Computed values

formula & space group & case & method & remark & result & observed \\
\hline
rhombohedral Cl$_{12}$Cs$_4$GaTa & R$\bar{3}$m & - & SevenNet-0 (machine-learned potential) & without LO-TO splitting & highest Γ-point phonon frequency 337 cm⁻¹ & - \\
orthorhombic TiW & Cmmm & [010], [100] shear strain component = +1.2% & EAM (force field) & without LO-TO splitting & highest Γ-point phonon frequency 285 cm⁻¹ & - \\
L12 Fe$_3$Ge & - & -1.5% uniaxial deformation along [110] & DFT (PBEsol) & - & theoretical density 8.613 g/cm^3; mean nearest-neighbor separation 2.505 Å; d$_{min}$(Fe–first shell) 2.505 Å; distance from iron to the furthest atom in its first coordination sphere 2.548 Å; avg. transverse strain ε$_T$ 0.502 % & - \\
hexagonal AlInO$_2$Ti$_4$ & P$\bar{6}$m2 & (10$\bar{1}$0) plane strained biaxially by +1.6%, remaining dimensions unchanged & optB88-vdW & - & electronic density of states near the Fermi level (within about 0.2 eV) 0.703 states/eV per atom & - \\
β-tin(IV) nitride & - & - & PBE+D3(BJ) & - & volume per atom 17.2 Å³ per atom & - \\
orthorhombic BC$_2$O & Pmm2 & - & DFT (PBE) & doubtful: it includes the strain energy of another functional's geometry & formation energy -0.25 eV/atom & - \\
tetragonal Pb$_2$Pd & I4/mcm & (001)-plane biaxial strain: +3% & r2SCAN meta-GGA & - & out-of-plane strain ε$_⊥$ for the (001) orientation -2.594 % & - \\
Mo3Fe3Al2C2 & P-4m2 & at 2 GPa & DFT (PBE) & - & ΔV/V -0.925 % & - \\
orthorhombic magnesium germanium diarsenide & Pna2$_1$ & - & DFT (PBEsol) & - & formation energy -0.23 eV/atom & - \\
alpha-quartz SiO2 & P3221 & - & HSE06@PBE & - & calculated band gap E$_g$ 7.67 eV & band gap = 9.0 eV (quartz, approximate) \\
orthorhombic AgMgN & Pnma & +0.8% uniaxial deformation along [100] & DFT (PBEsol) & - & distance from magnesium to the furthest atom in its first coordination sphere 2.226 Å; avg. transverse strain ε$_T$ -0.325 % & - \\
monoclinic hafnium dioxide & - & - & LDA (VWN) & - & electron effective mass 1.39 mₑ & - \\
tetragonal MoN$_2$Ti & P4/mmm & - & r2SCAN meta-GGA & - & bulk modulus B$_0$ 322 GPa & - \\
MgHg2ZnSe4 & Pmm2 & - & DFT (PBEsol) & without LO-TO splitting & highest Γ-point phonon frequency 298 cm⁻¹ & - \\
Ti3VGe4Si4 & Imm2 & - & revTPSS & - & electronic density of states near the Fermi level (within about 0.4 eV) 0.645 states/eV per atom & - \\
rhombohedral CGe$_2$Si$_2$ & R3m & (0001)-plane biaxial strain: -1% & GFN1-xTB (tight binding) & - & volume per atom 18.2 Å³ per atom & - \\
monoclinic HfN$_6$NbZr$_4$ & Cm & (001)-plane biaxial strain: -3% & r2SCAN meta-GGA & - & calculated band gap E$_g$ 0.00 eV & - \\
orthorhombic CrHgNa$_4$O$_5$ & Cmcm & - & PBE+U & - & formation energy -1.59 eV/atom & - \\
normal spinel magnesium orthostannate & - & - & DFT (PBE) & - & formation energy -2.22 eV/atom & - \\
hexagonal HfMoN$_2$ & P$\bar{6}$m2 & - & DFT-LDA & - & volume per atom 10.3 Å³ per atom & - \\
monoclinic GaSeTeTl & C2 & - & revPBE & doubtful: it includes the strain energy of another functional's geometry & formation energy -0.28 eV/atom & - \\
tetragonal cadmium(II) oxide & P4/nmm & - & rVV10 & doubtful & electronic density of states near the Fermi level (within about 0.2 eV) 0.143 states/eV per atom & - \\
orthorhombic Ba$_3$O$_9$Ti$_2$Zr & Amm2 & -2% uniaxial deformation along [100] & DFT (PBE) & doubtful & hole effective mass (harmonic mean over directions) 1.417 mₑ & - \\
orthorhombic I$_2$SSb$_2$Se & Pmn2$_1$ & (001)-plane biaxial strain: -3% & PET-MAD-S 1.6+D3(BJ) (machine-learned potential) & - & strain-induced change in total energy 7.273 meV/atom; mean in-plane stress (negative in compression) -1.268 GPa & - \\
trigonal Mo$_2$Se$_3$Te$_5$W$_2$ & P3m1 & - & GLLB-SC & - & electron effective mass 0.44 mₑ & - \\
4H-carborundum & - & - & GLLB-SC & - & electron effective mass 0.36 mₑ & electron mass = 0.36 m_e (4H, 300 K) \\
monoclinic Ge$_6$Si$_5$Sn & Cm & -1.2% uniaxial deformation along [100] & DFT (PBE) & - & a 13.21 Å; lattice parameter b 4.038 Å; c-axis lattice parameter 11.43 Å; theoretical density 4.174 g/cm^3; mean nearest-neighbor separation 2.429 Å; d$_{min}$(Sn–first shell) 2.593 Å & - \\
tetragonal AlN$_2$Y & I4$_1$/amd & - & DFT-LDA & - & electron effective mass 0.32 mₑ & - \\
SnSi4C5 & I-4m2 & +3.38% shear strain between [110] and [001] & r2SCAN meta-GGA & - & electron effective mass 0.30 mₑ & - \\
Ti4S3SeTe4 & P3m1 & - & DFT (PBE) & - & electronic density of states near the Fermi level (within about 0.4 eV) 0.420 states/eV per atom & - \\
trigonal AsClMg$_2$ & P3m1 & - & GW (G0W0 from LDA) & - & calculated smallest valence-to-conduction band gap at the same k-point 1.972 eV & - \\
monoclinic Hg$_3$MgSe$_8$Sn$_2$ & C2 & - & HSE06@PBE & - & calculated smallest valence-to-conduction band gap at the same k-point 1.095 eV & - \\